Simulation summary

hybrid DFT (HSE06) run on InAlO₃ in R3̄, No. 148 finished: calculated smallest valence-to-conduction band separation at the same k-point = 4.61 eV, density = 6.03 g/cm³
r2SCAN+rVV10 run on HgZnBeTe₃ in C222₁, No. 20 finished: density = 6.53 g/cm³, E_coh = 2.68 eV/atom
r2SCAN+rVV10 run on CsLa₇Al₄Si₄As₂Te₂ in R3̄m, No. 166 finished: modulus of rigidity = 40 GPa, elastic modulus = 100 GPa
r2SCAN+rVV10 run on InGa4As5 in P21, (102) surface finished: ionization energy = 5.1 eV